Calculated properties

Crystal & Symmetry & Method & Result \\
\hline
Ca3B2N4 & Immm & r2SCAN & average volume of calcium atoms by Bader partitioning 12.7 Å^3; average volume of boron atoms by Bader partitioning 3.4 Å^3; average volume of nitrogen atoms by Bader partitioning 19.4 Å^3 \\
C3H6MnN4O4 & Pca21 & r2SCAN+rVV10 & largest sphere-integrated spin magnetic moment 4.20 Bohr magnetons; average spin splitting in the highest 1 eV of occupied states 0.001 eV; avg. spin splitting (CBM to CBM + 1 eV) 0.004 eV; stabilization energy of the best altermagnetic state over the best competing magnetic state 0.1 meV per magnetic atom \\
RbYMo2O8 & P-3m1 & r2SCAN & Bader partial charge averaged over Rb sites 0.90 e; Bader partial charge averaged over Y sites 2.34 e; Bader partial charge averaged over Mo sites 2.74 e; Bader partial charge averaged over O sites -1.09 e \\
Ti2PdZn3 & Fmmm & r2SCAN & 3d orbital population per Ti atom (occupied states) 3.1; E_F-referenced center of mass of the occupied Ti 3d partial DOS -1.70 eV; 4d orbital population per Pd atom (occupied states) 9.4; E_F-referenced center of mass of the occupied Pd 4d partial DOS -3.71 eV; 3d orbital population per Zn atom (occupied states) 9.9; E_F-referenced center of mass of the occupied Zn 3d partial DOS -7.55 eV \\
Hf3Pd3Al2 & P63/mcm & r2SCAN & perceptual lightness L* 79; CIELAB a* -4; b* coordinate in CIELAB colour space 2; C*_ab 4 \\
CoFeP2O7 & P1 & r2SCAN+U shifted to the HSE06 gap & n(589 nm) at 27° from the a axis 1.73; refractive index at 589 nm at 32° to the c axis 1.75; real part of the refractive index at 589 nm with the electric field 24° off the b axis 1.77 \\
Na2PbNpCl8 & P2/m & r2SCAN+rVV10 shifted to the HSE06 gap & n(589 nm) at 33° from the a axis 1.81; refractive index at 589 nm at 35° to the c axis 1.92; refractive index n along [010] at λ = 589 nm 1.95 \\
MnRh6Ga5 & Cmmm & r2SCAN & volume per atom 13.6 A^3/atom \\